Compound; Symmetry; Case; Theory; Calculated Eg^dir [eV]
ordered AlTe0.25Se0.375S0.375; Cm, #8; -; PBE0@PBE; 2.607
ordered Hf0.5Zr0.5TeSe; -; free-standing 2D crystal, biaxial strain ε∥ = +0.8%; hybrid DFT (HSE06); 0.353
MgNaBO3; C2/c, #15; -; DFT-PBE; 3.446
Lu2YAl3O9; Cmmm; -; HSE06@PBE; 5.403